DFT results

rev-vdW-DF2 predicts that SiF2(ads) on W(110) has a shortest bond from adsorbate Si to surface W of 2.52 Å, a shortest bond from adsorbate F to surface W of 2.40 Å and a longest F-Si bond length within the adsorbate of 1.72 Å.